Simulation summary

When the [GeF3(OH)3]²⁻ dianion in the aqueous phase (singlet state, octahedral geometry) is calculated with ωB97M-V/SMD//B3LYP-D4 with no outer waters, the Ge partial atomic charge (IAO) is 1.76 e, the mean q_IAO per F ligand is -0.68 e, the ⟨q_IAO⟩ of the OH ligands is -0.57 e and the charge of the most positive hydrogen atom in the intrinsic atomic orbital basis is 0.379 e.